Calculated properties

| crystal | space group | functional | result |
|---|---|---|---|
| tetragonal MgY2S3 | I4/mmm, #139 | r²SCAN | ΔE_f -2.1 eV per atom |
| cubic SrCaAuAg | F-43m, #216 | r²SCAN | volume 26 Å3/atom |